Simulation summary

Compound	Symmetry	Case	Functional	Remark	Result	experiment
FeMnPdSi	F-43m, No. 216	-	MACE-MPA-0 (machine-learned potential)	-	longitudinal acoustic velocity (polycrystalline average) 5.241 km s⁻¹; speed of sound (shear waves, polycrystal) 2.466 km s⁻¹; θ_D^el 354.4 K	-
face-centered cubic Au	-	(110) facet, 22.9 Å slab	LDA	-	E_vac − E_F 5.38 eV	work function 5.2 eV (fcc, single crystal, (110) face)
In2SnSiO7	Cm	(010) surface, 8.9 Å film	SevenNet-0 (machine-learned potential)	-	surface energy σ 0.90 J m-2	-
Ca2Pd2In	C2/c	-	PBEsol	-	average volume per atom 22.4 Å³ per atom	-
ordered Sn0.5Si0.5C	P3m1, No. 156	(11-20) facet, 8.4 Å slab	PET-OMAD-S (machine-learned potential)	-	surface energy σ 1.72 J m-2	-
Pt4Se10Sn	C2/m, No. 12	two-dimensional crystal, 1-layer slab	PBE+D3(BJ)	-	electron affinity (EA) 4.39 eV	-
In7PAs6	R3	Pb substituting for In (site 1 of 3), 1 in 14	PBEsol	doubtful	total spin magnetic moment of the cell 0.236 μ_B; maximum local spin moment 0.022 μ_B	-
GeSb2Te4	R3m, No. 160	two-dimensional crystal, 1-layer slab	MACE-MPA-0 (machine-learned potential)	doubtful: it includes the strain energy of another functional's geometry	formation energy from the elements -0.13 eV atom⁻¹	-
MnO	R-3m, No. 166	neutral V_O, cell size N_atoms = 28	PBE	-	average nearest-neighbor outward relaxation at the defect site -0.097 Å; largest displacement magnitude among host-lattice atoms 0.099 Å	-
Mg3S2Se	P3m1, No. 156	Au_Mg (next to 3 S and 1 Se), 1 in every 12 substituted	BLYP	doubtful	calculated widest DOS gap near the Fermi level E_F 2.358 eV	-
CrCuS2	R3m, No. 160	(11-20) facet, 6.9 Å slab	PBE	doubtful: it includes the strain energy of another functional's geometry	surface energy σ 0.70 J m-2	-
SSeTi	P3m1, No. 156	two-dimensional crystal, 2-layer slab	revPBE	doubtful	E_vac − E_F 5.45 eV	-
AsLiSe2	C2/m, No. 12	neutral Se_As, 32 atoms per supercell, pure elements as reference	r²SCAN	-	E_f 0.93 eV	-
Cd3SSeTe	Imm2	(100) surface, 8.9 Å film	HSE06	-	calculated lowest direct bandgap 1.973 eV	-
ordered HfSnSe1.5S2.5	Cm, No. 8	-	vdW-DF-cx	doubtful: it includes the strain energy of another functional's geometry	alloy formation enthalpy from the P3m1 parent compounds HfSnS4 and HfSnSe4 -6.015 meV per atom	-
OTl2	-	two-dimensional crystal	rSCAN	-	electron affinity (EA) 3.83 eV	-